First-principles data

an N dangling bond (backed by two Si and one Al) near the interface of Si3N4 on the polar faces of Al0.25Ga0.75N, 1.2 Å into the amorphous Si3N4 from interface 1, the metal face, (0001), of Al0.25Ga0.75N against Si3N4, total charge 0, reaction: N-H + H′2 → N-H′ + HH′ by r2SCAN+rVV10 (remark: one path at one site in one model; an end point may not be fully relaxed; more than one step, with one saddle converged; not checked against measurements) => E_a (forward) 1.21 eV
CH3 on the 2×1 reconstructed Si(100) surface terminated by one H per dimer atom, molecularly adsorbed at 0.85 per nm² by r2SCAN+rVV10 (remark: at best metastable, as a reacted form is lower in r2SCAN+rVV10; a bond of the surface opens) => vacuum level shift upon adsorption -0.16 eV, unsigned net spin moment of the adsorbate by Hirshfeld population analysis 0.06 Bohr magnetons
LiNbO3 (R3c), LiNbO3-type crystal, [2-1-10] compressive loading, cell otherwise free to relax by DFT-r2SCAN => relative volume change at 0.8% compressive strain -0.4 %, relative volume change at 2% compressive strain -1.0 %, relative volume change at 4% compressive strain -2.0 %, relative volume change at 6% compressive strain -2.9 %, relative volume change at 8% compressive strain -3.7 %, relative volume change at 10% compressive strain -4.4 %
gaseous Ru(PhEt)(cod), name: (1,5-cyclooctadiene)(ethylbenzene)ruthenium by B2GP-PLYP-D3(BJ)//ωB97X-D3(BJ) (remark: not checked against measurements; the ion is at best metastable) => vertical detachment energy of the anion 0.17 eV
B_ad on free-standing ML 2H-WS2 by rev-vdW-DF2 (remark: such values missed their lab check) => (+1/+2) CTL above the VBM -0.72 eV, (+1/+2) CTL below the CBM 2.59 eV, ε(+2/+1) vs. vacuum -6.65 eV
cyclo[C(CH2CH3)CH2CH2CH2CH]* → cyclo[C(CH2CH3)CH2CH2CHCH]* + H* on the Si-terminated (111) surface of NiSi2 by harmonic transition-state theory on RPBE//rev-vdW-DF2 (remark: the reactant is unbound in this method, so this means little) => lg(k_fwd/s⁻¹) at 200 °C 6.0, lg(k_fwd/s⁻¹) at 300 °C 7.4, lg(k_fwd/s⁻¹) at 400 °C 8.4
anatase polymorph of TiO2 with substitution of 1 Ti by Be and 2 O by F in every 8 formula units, most stable of the configurations tested, unstressed, P1 space group by DD-PBE0 on r2SCAN+rVV10 geometries (remark: not checked against measurements) => computed E_gap 3.85 eV
short-circuited Ru(0001)/Pca2_1-Hf0.5Zr0.5O2(111)/Ru(0001) heterostructure, t_FE = 6 cation layers, ordered cations, hcp-Ru strained to the FE lattice, abrupt monodomain model, P vs. cubic fluorite, 1/2 extra F per outermost cation at the FE/top electrode interface, P_down state by r2SCAN+rVV10 (remark: the same calculation in HSE06 missed its lab check) => conduction-band offset from the electrode Fermi level (P away from the interface) 1.76 eV, Schottky barrier for electrons Φ_Bn (P toward the contact) 2.06 eV, hole Schottky barrier height with polarization pointing away from the interface 2.85 eV, hole Schottky barrier height with polarization pointing toward the interface 2.55 eV
clean NiSi(010) slab (Miller indices referred to the Pnma cell with b shortest), surface Si atom (bonded to 4 Ni and Si, and to Cl of the adsorbate; level with the adsorbate-free surface's top heavy atom) beside intact adsorbed BCl3, surface coverage 0.89 nm⁻² by PBEsol ΔSCF on r2SCAN+rVV10 geometries (remark: its lab check passed, but had no case like this; the thin slab distorts; the surface is metastable, as it has a lower form; at best metastable, as a reacted form is lower) => binding energy E_b of the silicon 2p3/2 level with respect to the Fermi energy after calibration to one experimental line 100.05 eV, Si 2p3/2 binding energy shift relative to the substrate peak 0.28 eV
vacancy-compensated Fe-doped Hf0.5Zr0.5O2 (monoclinic, P21/c) with 6.25% Fe on cation sites and 1.56% vacancies on O sites, fully relaxed, single Hf15Zr15Fe2O63 SQS by DFT (LDA) => average clamped static dielectric constant 19.1, lowest principal static dielectric constant at constant strain 16.0, median principal value of the static relative permittivity tensor, constant strain 19.8, greatest principal value of the static relative permittivity tensor at zero strain change 21.4
gas-phase dissociative ionization e⁻ + tBu-amd → (CH3)3CNCNC(CH3)3 + CH3⁺ + 2 e⁻, parent molecule: the neutral radical of the N,N'-di-tert-butylacetamidinato ligand by ωB97M-V//ωB97X-D3(BJ) (remark: not checked against measurements) => thermodynamic energy threshold E_thr at 0 K 10.38 eV
SiCl4 + AlH(CH3)2 → SiHCl3 + Al(CH3)2Cl (gas-phase ligand exchange) by r2SCAN-D4//ωB97X-D3(BJ) (remark: not checked against measurements) => relative enthalpy ΔH of the singlet TS in step 2 of 2 at 298 K (separated reactants as zero) -15.1 kJ/mol
Co at the (10-12)[1-210] symmetric tilt grain boundary in hcp Ru, one solute atom per 0.69 nm² by DFT-PBEsol (remark: the same calculation in r2SCAN missed its lab check) => ΔE_seg for the most stable segregation site, bulk Ru substitutional reference (negative = attractive) -0.55 eV
(110)-cut slab of alpha-PbO2-type SnO2 (Pbcn) with 4 cationic layers and vacuum on both sides, 4.7 x 5.7 x 5.2 Å reference cell for hkl, uncovered surfaces by r2SCAN+rVV10 (remark: not checked against measurements) => eff. coordination no., cation layer 1 from the surface, avg. of both faces 5.4, eff. coordination no., cation layer 2 from the surface, avg. of both faces 6.0
MoO2I2 + AlCl3 → MoO2ClI + AlCl2I (gas-phase ligand exchange) by r2SCAN-D4//ωB97X-D3(BJ) (remark: not checked against measurements) => reaction enthalpy ΔH_r (298 K) 12.6 kJ/mol
dissociation of adsorbed Ru(OH) into RuO* and H* on Al-terminated RuAl(100) by r2SCAN+rVV10//rev-vdW-DF2 (remark: this method puts whole depositions too far uphill) => reaction energy for separately adsorbed reactants and products 0.07 eV
gaseous AlH2Br, name: bromodihydridoaluminium by binary-encounter-Bethe (BEB) theory on Hartree-Fock orbitals with an ωB97M-V threshold (remark: not checked against measurements) => k_iz (Maxwellian, T_e = 2 eV) 2.1e-16 m³/s, k_iz (Maxwellian, T_e = 3 eV) 1.9e-15 m³/s, k_iz (Maxwellian, T_e = 5 eV) 1.3e-14 m³/s, k_iz (Maxwellian, T_e = 10 eV) 6.4e-14 m³/s
freestanding (100)-oriented Hf0.5Zr0.5O2 thin film 4 cation layers thick, cut from the ferroelectric orthorhombic Pca2_1 phase, polarized along c, alternating planes of hafnium and zirconium, 2 oxygen per 26 Å² of each face exchanged for 2 fluorine apiece by HSE06 on r2SCAN+rVV10 geometries (remark: this method missed its lab check; the k-mesh can miss a band edge) => bulk-referenced ionization potential of the positively polarized surface 10.26 eV, ionization energy (IE) from the bulk VBM at the face with negative polarization charge 10.32 eV
α-quartz SiO2 (P3221), As on Si's site next to F on O's site, in its lowest form at each charge by DFT-HSE06 (remark: energies and stresses disagree on it; not checked against measurements) => ΔV_rel (q = -2, E_F = E_V) 10.8 Å^3, relaxation volume (charge state -2, electron reservoir at the CBM) -22.8 Å^3
substitutional fluorine impurity (F_O) in an amorphous oxide of In and Zn in the atomic ratio 1:5, O site, original bond lengths 1.94 Å (Zn), 2.09 Å (In), 2.25 Å (In), Fermi energy at the CBM, relative to ½F2 and ½O2 by DFT-HSE06 (remark: a learned potential made the glass; not checked against measurements; one site in one model; may include the glass's own relaxation) => E^f (q = +1) -1.49 eV
β-Si3N4, phosphorus substitutional on nitrogen, 6h Wyckoff site, 3 Si neighbours, mean distance 1.74 Å by DD-RSH-CAM (remark: a charge may not be stable; the carriers may be the host's own) => (+3/+4) CTL above the VBM 0.16 eV, (+3/+4) CTL below the CBM 6.73 eV, (+2/+3) CTL above the VBM 0.25 eV, (+2/+3) CTL below the CBM 6.63 eV, (+1/+2) CTL above the VBM 0.44 eV, (+1/+2) CTL below the CBM 6.44 eV
formation of CH* and an adsorbed hydrogen atom from CH2* on silicon-terminated C49-type TiSi2(021) (Miller indices for a < c < b) by RPBE//rev-vdW-DF2 (remark: not checked against measurements) => reaction energy for separately adsorbed reactants and products -0.23 eV
gaseous Hf(NH2)⁺, singlet, cation of: amidohafnium by ωB97X-D3(BJ) => charge on the Hf atom from Hirshfeld population analysis (HPA) 0.97 e, Hirshfeld charge on the NH2 ligand 0.03 e
ZrNi2Al5 (I4/mmm) by r2SCAN with spin–orbit coupling (remark: not checked against measurements) => total Fermi surface area, summed over both spins 18.2 Å⁻², mean Fermi velocity v_F 6.01 ×10⁵ m/s, electronic density of states at the Fermi energy, N(E_F) 0.289 states/(eV atom)
reaction 3/2 [RhCl(PF3)2]2(g) + 11/2 SiH4(g) → Rh3Si4(s) + 6 PF3(g) + 3/2 SiCl2(g) + 11 H2(g) by optB88-vdW//rev-vdW-DF2 (remark: this method missed its lab check, putting depositions too far uphill) => ΔE_el for the reaction -2.01 eV, Gibbs free energy change at 200 °C for gaseous reactants and products each at 1 bar -10.11 eV, Gibbs free energy change at 300 °C for gaseous reactants and products each at 1 bar -11.61 eV, Gibbs free energy change at 400 °C for gaseous reactants and products each at 1 bar -13.13 eV
Ti-alloyed polar Pca2₁ HfO2 with Ti on 3.12% of cation sites, fully relaxed, one Hf31TiO64 special quasirandom structure (SQS), single-domain, x_1 along the long axis and x_3 along P, with P referenced to fluorite by r2SCAN+rVV10 (remark: not checked against measurements) => stiffness matrix element C44 98 GPa, stiffness matrix element C55 97 GPa, stiffness matrix element C66 140 GPa
barium-doped HfO2 in the polar Pca2_1 phase, Ba on 3.12% of cation sites with compensating V_O on 1.56% of O sites, single-domain (111) epitaxial film at -1% in-plane biaxial strain, single Hf31BaO63 SQS, 1 ∥ long axis, 3 ∥ polarization defined relative to the fluorite phase by r2SCAN+rVV10 (remark: not checked against measurements) => e33 -1.63 C/m2, e31 -1.38 C/m2, e32 -1.67 C/m2, e15 -0.19 C/m2, e24 0.57 C/m2
V_N–H complex near the Si(001)/Si3N4 interface, 0.1 Å deep in Si, measured from interface 1 by HISS (remark: one site in one model; shallow levels aren't counted; includes a wider rearrangement of the stack) => stable charge state at the Si VBM 2 e, q at E_F = E_CBM of Si 0.00 e
amorphous 5:1:6 indium-gallium-zinc oxide, O atom (bonded to 2 In and 2 Zn; 3.18 Å from the defect) at an O vacancy holding one H (charge +1; as H on metal; the missing O was bonded to 1 In, 1 Ga and 2 Zn; nearest metals Zn at 1.9 Å, In at 2.0 Å, Ga at 2.9 Å, Zn at 3.5 Å and Zn at 3.6 Å) by DFT-r2SCAN (remark: such values missed their lab check; a learned potential made the glass; includes a lasting rearrangement of the glass; the sign means little, as η is near 1) => ¹⁷O quadrupolar coupling constant C_Q -1.41 MHz, asymmetry parameter of the nuclear quadrupole interaction 0.91
Al3O3N in non-crystalline form, reaction Al-O + H2O → Al-OH + H-O of one molecule with one Al-O bond, for one typical Al–O bond of length 1.84 Å, Al bound to 3 O and 1 N, departing O bound to 3 Al, Al–O–Al angles of 112° and 141° to this bond by rev-vdW-DF2 on r2SCAN+rVV10 geometries (remark: the same calculation in r2SCAN+rVV10 missed its lab check on reaction energies; a learned potential made the glass; other bonds change too; the search is unsure in glasses with a metal; the molecule falls apart with no barrier) => energy of the product minus that of the free molecule plus the empty glass 1.00 eV
Ti-alloyed polar Pca2₁ HfO2 with Ti on 6.25% of cation sites, coherent with the (001) plane of the polar phase at -1% biaxial strain, in its own most stable orientation, one SQS supercell (Hf30Ti2O64) by HSE06 on r2SCAN+rVV10 geometries (remark: not checked against measurements) => film energy relative to the polar orthorhombic phase (Pca2_1) film 0.0 meV per formula unit
gas-phase dissociative ionization e⁻ + SiH3(vinyl) → SiH2(vinyl) + H⁺ + 2 e⁻ by ωB97M-V//ωB97X-D3(BJ) (remark: not checked against measurements) => thermodynamic energy threshold E_thr at 0 K 17.31 eV